First-principles data

rhombohedral Zr2V3Mo2 [R-3m] by DFT-PBEsol -> average volume per atom 15.8 Å³/atom
monoclinic Gd2TaNbO8 [P2] by HSE06+BSE (remark: doubtful) -> binding energy of the first direct exciton 1.141 eV
orthorhombic Ta3V3N10 [Amm2], +0.5% (001) biaxial strain by DFT (r2SCAN) (remark: doubtful) -> effective mass of electrons 0.74 m0
Ti4MnPd3 [P4/mmm] by hybrid DFT (HSE06) -> calculated energy band gap 0.00 eV
monoclinic C5H5Cl3Ti [P21/m], pressurized to 1 GPa by HSE06+D3(BJ) -> calculated smallest direct gap 3.772 eV
Ti3SnO8 [P2], +0.75% uniaxial strain along [100] by r2SCANh -> calculated smallest direct gap 3.864 eV
triclinic CH3N3O2Se [P-1] by mBEEF -> calculated energy band gap 4.14 eV
PbGe2Si5 [Pmm2], at 2 GPa by hybrid DFT (HSE06) -> calculated energy band gap 0.42 eV
monoclinic Ba2CuAuAs2 [C2/m], +1.5% [010]/[100] shear strain by DFT-PBEsol -> nearest-neighbor distance averaged over all atoms 2.783 Å, shortest As–neighbor distance in the first coordination shell 2.443 Å, longest As–X distance (X = first-shell neighbor) 2.623 Å
hexagonal NbMoC2 [P-6m2] by DFT (r2SCAN) -> lattice constant a 2.978 Å, lattice constant c 5.694 Å, calculated density 8.085 g/cm³, nearest-neighbor distance averaged over all atoms 2.212 Å
trigonal Ni2SnCuIn2 [P3m1] by DFT-PBEsol -> density of electronic states g(E) within roughly 0.2 eV on either side of the Fermi level 0.575 states/eV per atom
tetragonal HfFe2Al [P4/mmm], P4/mmm ordering, 33% unlike pairs by DFT-PBEsol -> calculated density 9.951 g/cm³, nearest-neighbor distance averaged over all atoms 2.554 Å
rhombohedral ordered Zr0.25Ti0.75Se2 [R-3m] by HSE06+D3(BJ) -> bulk modulus B 44 GPa
hexagonal chromium titanium aluminum carbide [P63/mmc], uniaxial ε_[0001] = +2%, ε_⊥ = 0 by hybrid DFT (HSE06) -> net spin moment 0.74 μB/atom
tetragonal TiNb2Pb [P42/mmc] by PBEsol+SOC -> calculated energy band gap 0.00 eV
alpha-germanium monosulfide, +3.6% [010]/[001] shear strain by r2SCAN+rVV10 (remark: doubtful) -> extinction coefficient at 589 nm 0.395
monoclinic PdPbS2Te [C2/m] by r2SCAN+rVV10 -> effective mass of electrons 0.62 m0
monoclinic ordered TiS1.25Te0.75 [Pm] by HSE06+D3(BJ) -> density of electronic states g(E) within roughly 0.4 eV on either side of the Fermi level 0.210 states/eV per atom
Ta3NbW2Ru2 [Pmm2] by DFT (r2SCAN) -> formation energy per atom -0.30 eV/atom
CrSn2 [P6222], -0.75% biaxial strain in the (0001) plane by DFT (r2SCAN) -> net spin moment 1.29 μB/atom
tetragonal KCo2S2 [I4/mmm] by WC (remark: doubtful: it includes the strain energy of another functional's geometry) -> formation energy per atom -0.58 eV/atom
WSSe [P-6m2], +1% biaxial strain in the (0001) plane by DFT (LDA) -> directional harmonic mean hole mass ⟨1/m_h*⟩⁻¹ 0.707 m0
triclinic Hf4ZrTiS2Se10 [P1], +1% (001) biaxial strain by r2SCAN+D3(BJ) -> lattice constant a 7.220 Å, b lattice parameter 7.488 Å, lattice constant c 9.596 Å, calculated density 6.404 g/cm³, nearest-neighbor distance averaged over all atoms 2.589 Å, shortest Zr–neighbor distance in the first coordination shell 2.667 Å
orthorhombic TaSe5 [Cmcm] by r2SCAN-L -> density of electronic states g(E) within roughly 0.4 eV on either side of the Fermi level 0.357 states/eV per atom
fluorite-type SnO2 [Fm-3m] by hybrid DFT (HSE06) -> calculated smallest direct gap 3.097 eV; vs lab value: SnO2 (tetragonal, P42/mnm): band gap = 3.6 eV
trigonal MgMnTeO6 [P312], pressurized to 2 GPa by DFT (r2SCAN) (remark: not the ground state) -> average volume per atom 10.6 Å³/atom
orthorhombic HfMnCoPt [Pmmm], lattice parameters set to VMnCoPt values by DFT-PBEsol -> density of electronic states g(E) within roughly 0.2 eV on either side of the Fermi level 0.809 states/eV per atom, average v_F 3.995 10⁵ m/s, spin polarisation near the Fermi level -24.65 %, max. atomic spin moment m_s 1.769 Bohr magnetons, local orbital moment on the most magnetic species -0.001 Bohr magnetons
monoclinic XeC2O4F2 [C2/m], pressurized to 1.5 GPa by RS-DDH -> calculated smallest direct gap 6.999 eV
Co3CuAl2 [P3m1], at 1.5 GPa by DFT (r2SCAN) (remark: doubtful) -> average volume per atom 12.0 Å³/atom
Zn2Al2N2SO [Pm] by MS1 -> effective mass of electrons 0.26 m0
rhombohedral Zr2Mo2CrC5 [R3m] by PBEsol+DMFT -> maximum PM-phase persistent d-shell moment 1.529 Bohr magnetons, maximum instantaneous local moment of a d shell 2.350 Bohr magnetons
tetragonal TiMn2Fe5 [I4/mmm] by r2SCAN+rVV10 (remark: doubtful: it includes the strain energy of another functional's geometry) -> formation energy per atom 0.06 eV/atom